- tetragonal Nb3Pd2(1 0 1) surface (space group I4/mmm), 8.3 Å thick film: r²SCAN+SOC (remark: doubtful: it includes the strain energy of another functional's geometry) surface energy σ 2.39 J/m²
- SrCaAg (space group C2/m), (001) surface, 14.5 Å film: GGA-PBEsol surface energy σ 0.58 J/m²
- rhombohedral Ge5S2Se2Te(11-20) surface (space group R3m), 5.9 Å thick film: r²SCAN+SOC (remark: doubtful: it includes the strain energy of another functional's geometry) surface energy σ 0.31 J/m²
- tetragonal TiRuPtAl(1 1 0) surface (space group P4mm), 11.1 Å thick film: MS1 (remark: doubtful: it includes the strain energy of another functional's geometry) surface energy σ 1.80 J/m²
- tetragonal CaNi4Sn2(1 0 1) surface (space group I4/mcm), 13.6 Å thick film: HSEsol (remark: doubtful: it includes the strain energy of another functional's geometry) surface energy σ 1.51 J/m²
- MnCo3 (space group P-6m2), (11-20) surface, 7.3 Å film: PET-OMat-S (machine-learned potential) surface energy σ 2.63 J/m²
- cubic VCrFe2(1 1 0) surface (space group F-43m), 4.0 Å thick film: SOGGA (remark: doubtful: it includes the strain energy of another functional's geometry) surface energy σ 3.12 J/m²
- orthorhombic Lu2Te3(1 0 0) surface (space group Fddd), 8.4 Å thick film: HSE surface energy σ 0.68 J/m²
- hexagonal Nb4SnC2P(11-20) surface (space group P-6m2), 8.1 Å thick film: mBEEF (remark: doubtful: it includes the strain energy of another functional's geometry) surface energy σ 2.20 J/m²
- Ca2PN3 (space group Cmce), (001) surface, 11.2 Å film: PET-OMAD-S (machine-learned potential) surface energy σ 1.18 J/m²
- ScZrPSe (space group R3m), (11-20) surface, 5.5 Å film: HSE (remark: doubtful: it includes the strain energy of another functional's geometry) surface energy σ 1.32 J/m²
- orthorhombic In4GeS3(1 0 0) surface (space group Pmmn), 8.3 Å thick film: SevenNet-l3i5 (machine-learned potential) surface energy σ 0.10 J/m²